formula & system & method & remark & electron affinity [eV] \\
\hline
ordered W0.5Mo0.5O3 & 2D sheet, uniaxially strained by +1% along a shortest lattice vector & PBEsol+U & doubtful & 6.83 \\
SnTe & 2D sheet & HSE06@PBE & - & 3.13 \\
In2Ga2Se3Te & 2D sheet, biaxially strained in plane by +3% & WC & doubtful & 4.30 \\
In3Al2GaSe6 & sheet & HSE06@PBE & doubtful & 4.23 \\
ordered W0.25Mo0.75O3 & 2D sheet, uniaxial strain εyy = +1%, y in-plane and ⊥ shortest lattice vector & GGA-PBEsol & doubtful & 8.00 \\
WSe2 & 2D sheet, using the WS2 cell parameters & rev-vdW-DF2 & - & 3.66 \\
MoSTe & sheet & r2SCAN meta-GGA & doubtful & 3.49 \\
BiSbSeTe2 & 2D sheet, biaxially strained in plane by +2% & PBE+D3(BJ) & - & 4.65 \\
InCl & 2D sheet & TPSS & - & 2.36 \\
VTe2 & sheet & GGA-PBEsol & - & 4.96 \\
Sc2Ge2Se5 & 2D sheet, biaxially strained in plane by +2% & GGA-PBE & - & 5.13 \\
Hf2ZrSe6 & sheet, +1.5% biaxial strain in its plane & GGA-PBE & - & 5.00 \\
ZrPtS2Se2 & 2D sheet, biaxially strained in plane by +1.5% & DFT-LDA & doubtful & 5.00 \\
ZrMo2O8 & 2D sheet, εyy = +3.2%, other strain components zero, y in-plane and ⊥ shortest lattice vector & PBE+U & - & 5.32 \\
InSbSTe2 & sheet, on the lattice of BiSbSTe2 & GGA-PBE & doubtful & 5.38 \\
VTeSe & 2D sheet & GGA-PBE & doubtful & 4.76 \\
ordered InTe0.5Se0.5 & 2D sheet & DFT-LDA & doubtful & 4.33 \\
WSSe & 2D sheet, biaxially strained in plane by +3% & rSCAN & doubtful & 4.06 \\
InSbSeTe2 & 2D sheet, using the BiSbSeTe2 cell parameters & TPSS & - & 4.96 \\
GeSe & 2D sheet, biaxially strained in plane by -1% & GGA-PBE & - & 3.40 \\
Sn3Se4S2 & 2D sheet & GGA-PBEsol & - & 5.21 \\
GeSSe & 2D sheet & LAK & - & 5.42 \\
GaTe & 2D sheet & GGA-PBEsol & - & 3.82 \\
Zn2NBr & 2D sheet, biaxially strained in plane by +2% & r2SCAN+D3(BJ) & doubtful & 3.64 \\